DFT results

[r2SCAN+rVV10] (0001)-oriented β-Si3N4 surface functionalized with chlorine at 6.0 atoms/nm² and NH at 6.0 groups/nm², tricarbonyl(trimethylenemethane)ruthenium adsorbed, 1.50 nm² supercell: Δμ per cell on adsorption (positive for positive end outward) = 0.09 e Å, zero-point vibrational energy correction to E_ads = 0.01 eV, entropy of adsorption in the harmonic approximation at 250 °C and 1 bar = -169 J/(mol K)
[r2SCAN+rVV10] bare TiN(100), tris(acetylacetonato)iridium adsorbed, 1.78 nm² cell (remark: the adsorbed molecule has a nearly broken bond): Δμ per cell on adsorption (positive for positive end outward) = 0.23 e Å, adsorbate-induced work function shift = -0.26 eV, zero-point vibrational energy correction to E_ads = -0.10 eV, entropy of adsorption in the harmonic approximation at 250 °C and 1 bar = -271 J/(mol K)
[r2SCAN+rVV10] clean (110) surface of molybdenum, H2O adsorbed on a full inhibitor layer of pyridine (bound by pyridine → C5H4N* + ½ H2; 4.6 per nm²), 1.54 nm² supercell: Δμ per cell on adsorption (positive for positive end outward) = -0.20 e Å, adsorbate-induced work function shift = 0.24 eV, zero-point vibrational energy correction to E_ads = 0.06 eV
[r2SCAN+rVV10] amorphous Al2O3 with 7.2 OH per nm², bis(acetylacetonato)dicarbonylruthenium adsorbed, 2.22 nm² cell (remark: one patch of a glass that a learned potential made; the slab has a lower form): Δμ per cell on adsorption (positive for positive end outward) = 0.24 e Å, zero-point vibrational energy correction to E_ads = 0.08 eV, entropy of adsorption in the harmonic approximation at 250 °C and 1 bar = -252 J/(mol K)
[r2SCAN+rVV10] a-SiO2 with a Si-CH3 coverage of 4.1 nm⁻², bis(ethylbenzene)molybdenum adsorbed, 1.45 nm² supercell (remark: one patch of a glass that a learned potential made; the slab may have a lower form): Δμ per cell on adsorption (positive for positive end outward) = 0.01 e Å, zero-point vibrational energy correction to E_ads = 0.03 eV, entropy of adsorption in the harmonic approximation at 250 °C and 1 bar = -192 J/(mol K)
[r2SCAN+rVV10] clean (111) surface of copper, (benzene)(1,3-cyclohexadiene)ruthenium adsorbed, 0.88 nm² supercell: Δμ per cell on adsorption (positive for positive end outward) = 0.42 e Å, adsorbate-induced work function shift = -0.85 eV, zero-point vibrational energy correction to E_ads = -0.01 eV, entropy of adsorption in the harmonic approximation at 250 °C and 1 bar = -174 J/(mol K)
[r2SCAN+rVV10] bare Rh(111), MoF6 adsorbed, 0.99 nm² cell (remark: r2SCAN+rVV10's magnetism here may be an artefact): Δμ per cell on adsorption (positive for positive end outward) = -0.44 e Å, adsorbate-induced work function shift = 0.78 eV, zero-point vibrational energy correction to E_ads = -0.03 eV, entropy of adsorption in the harmonic approximation at 250 °C and 1 bar = -145 J/(mol K)
[r2SCAN+rVV10] clean (110) surface of tungsten, H2O adsorbed on a full inhibitor layer of butanethiol (bound by BuSH → C4H9S* + ½ H2; 6.1 per nm²), 1.48 nm² supercell (remark: includes a rearrangement of the surface): Δμ per cell on adsorption (positive for positive end outward) = -0.13 e Å, adsorbate-induced work function shift = 0.17 eV, zero-point vibrational energy correction to E_ads = 0.09 eV, entropy of adsorption in the harmonic approximation at 250 °C and 1 bar = -147 J/(mol K)
[r2SCAN+rVV10] clean (110) surface of tantalum, Mo(CO)6 adsorbed, 1.23 nm² supercell (remark: a bond of the adsorbed molecule is much longer than in the gas): Δμ per cell on adsorption (positive for positive end outward) = -0.06 e Å, adsorbate-induced work function shift = 0.08 eV, zero-point vibrational energy correction to E_ads = -0.09 eV
[r2SCAN+rVV10] Si(100)-(2×1), with one Cl on each dimer atom, MoCl5 adsorbed, 1.18 nm² cell: Δμ per cell on adsorption (positive for positive end outward) = -0.12 e Å, zero-point vibrational energy correction to E_ads = 0.01 eV, entropy of adsorption in the harmonic approximation at 250 °C and 1 bar = -164 J/(mol K)
[r2SCAN+rVV10] amorphous MoO3 with 4.1 OH/nm² (model of the native oxide on Mo), H2 adsorbed on a full inhibitor layer of aniline (bound by aniline + OH* → C6H6N* + H2O; 2.7 per nm²), 1.46 nm² supercell (remark: one patch of a glass that a learned potential made): Δμ per cell on adsorption (positive for positive end outward) = -0.02 e Å, zero-point vibrational energy correction to E_ads = 0.04 eV, entropy of adsorption in the harmonic approximation at 250 °C and 1 bar = -60 J/(mol K)
[r2SCAN+rVV10] GaN(0001) slab in which three of every four top gallium atoms carry OH and the fourth carries H2O, Mo(CO)6 adsorbed, 1.05 nm² supercell (remark: the polar slab has an unscreened field; the slab has a lower form): Δμ per cell on adsorption (positive for positive end outward) = 0.02 e Å, zero-point vibrational energy correction to E_ads = 0.01 eV, entropy of adsorption in the harmonic approximation at 250 °C and 1 bar = -166 J/(mol K)
[r2SCAN+rVV10] aminated m-HfO2(001) (3.8 μ-NH2 and 3.8 μ-OH per nm²), HfCl4 adsorbed, 1.06 nm² supercell (remark: the slab has a lower form): Δμ per cell on adsorption (positive for positive end outward) = -0.89 e Å, zero-point vibrational energy correction to E_ads = 0.03 eV, entropy of adsorption in the harmonic approximation at 250 °C and 1 bar = -182 J/(mol K)
[r2SCAN+rVV10] disordered RuO2 layer on Ru(0001), with 3.8 OH per nm² (a model of ruthenium's native oxide), dichlorobis(cyclopentadienyl)hafnium adsorbed, 1.57 nm² cell (remark: includes a rearrangement of the surface; one patch of a glass that a learned potential made): Δμ per cell on adsorption (positive for positive end outward) = 0.41 e Å, adsorbate-induced work function shift = -0.47 eV, zero-point vibrational energy correction to E_ads = 0.02 eV, entropy of adsorption in the harmonic approximation at 250 °C and 1 bar = -199 J/(mol K)
[r2SCAN+rVV10] amorphous Ta2O5 with 4.7 OH per nm², carrying the product of Ru(PhEt)(Et-chd) → RuC8H12* + C8H10* (and then C8H10 leaves to the gas), H2 adsorbed, 1.27 nm² supercell (remark: includes a rearrangement of the surface; one patch of a glass that a learned potential made; the precursor's own reaction is doubtful; the slab has a lower form): Δμ per cell on adsorption (positive for positive end outward) = -0.31 e Å, zero-point vibrational energy correction to E_ads = 0.16 eV, entropy of adsorption in the harmonic approximation at 250 °C and 1 bar = -126 J/(mol K)
[r2SCAN+rVV10] AlN(0001), with NH2 on three in four of the top Al atoms and NH3 on the rest, carrying the product of N-H* + RuCp2 → N-Ru(C5H5)* + CpH, H2 adsorbed, 1.00 nm² cell (remark: the polar slab has an unscreened field; the reference surface relaxed to a lower form): Δμ per cell on adsorption (positive for positive end outward) = 0.00 e Å, zero-point vibrational energy correction to E_ads = 0.05 eV, entropy of adsorption in the harmonic approximation at 250 °C and 1 bar = -68 J/(mol K)
[r2SCAN+rVV10] Cu2O(100) with 5.6 bridging OH per nm² (a model of copper's native oxide), carrying the product of O-H* + MoOCl4 → O-MoOCl3* + HCl, H2 adsorbed, 1.43 nm² supercell (remark: the precursor's own reaction is doubtful): Δμ per cell on adsorption (positive for positive end outward) = 0.01 e Å, zero-point vibrational energy correction to E_ads = 0.04 eV, entropy of adsorption in the harmonic approximation at 250 °C and 1 bar = -64 J/(mol K)
[r2SCAN+rVV10] bare NiAl(110), MoOCl4 adsorbed, 0.92 nm² cell: Δμ per cell on adsorption (positive for positive end outward) = -0.44 e Å, adsorbate-induced work function shift = 0.86 eV, zero-point vibrational energy correction to E_ads = -0.01 eV, entropy of adsorption in the harmonic approximation at 250 °C and 1 bar = -176 J/(mol K)
[r2SCAN+rVV10] (0001) face of 4H-SiC with a single OH on every outermost silicon, tetrakis(ethylmethylamido)hafnium adsorbed, 1.80 nm² supercell (remark: on the hexagonally stacked one of this polytype's two terraces): Δμ per cell on adsorption (positive for positive end outward) = 0.04 e Å, zero-point vibrational energy correction to E_ads = 0.05 eV, entropy of adsorption in the harmonic approximation at 250 °C and 1 bar = -227 J/(mol K)
[r2SCAN+rVV10] (0001) surface of wurtzite CoO bearing 5.7 bridging OH groups per square nanometre, representing cobalt native oxide, bis(dimethylamino)dimethylsilane adsorbed, 1.40 nm² supercell (remark: includes a rearrangement of the surface): Δμ per cell on adsorption (positive for positive end outward) = 0.31 e Å, zero-point vibrational energy correction to E_ads = 0.13 eV, entropy of adsorption in the harmonic approximation at 250 °C and 1 bar = -265 J/(mol K)
[r2SCAN+rVV10] θ-TaN(0001) with 1 ML NH on the next-layer N sites, (dimethylamino)trimethylsilane adsorbed, 0.89 nm² supercell (remark: a structure isn't fully relaxed): Δμ per cell on adsorption (positive for positive end outward) = 0.07 e Å, adsorbate-induced work function shift = -0.13 eV, zero-point vibrational energy correction to E_ads = 0.02 eV, entropy of adsorption in the harmonic approximation at 250 °C and 1 bar = -178 J/(mol K)
[r2SCAN+rVV10] Si0.5Ge0.5(100) with OH on each dimer's Si and H on its Ge, on alternate sides of the row, RuO4 adsorbed, 1.22 nm² supercell (remark: a lower, reacted state exists; an electron probably moves on adsorption; one random arrangement of the alloy): Δμ per cell on adsorption (positive for positive end outward) = -0.50 e Å, zero-point vibrational energy correction to E_ads = 0.01 eV, entropy of adsorption in the harmonic approximation at 250 °C and 1 bar = -151 J/(mol K)
[r2SCAN+rVV10] clean (0001) surface of cobalt, bis(tert-butylimido)bis(dimethylamido)molybdenum adsorbed, 1.47 nm² supercell: Δμ per cell on adsorption (positive for positive end outward) = 1.47 e Å, adsorbate-induced work function shift = -1.80 eV, zero-point vibrational energy correction to E_ads = 0.03 eV, entropy of adsorption in the harmonic approximation at 250 °C and 1 bar = -293 J/(mol K)
[r2SCAN+rVV10] hydroxylated (-111) surface of monoclinic ZrO2, with 4.5 bridging OH groups per nm², (benzene)(1,3-cyclohexadiene)ruthenium adsorbed, 1.33 nm² supercell: Δμ per cell on adsorption (positive for positive end outward) = 0.39 e Å, zero-point vibrational energy correction to E_ads = 0.04 eV, entropy of adsorption in the harmonic approximation at 250 °C and 1 bar = -194 J/(mol K)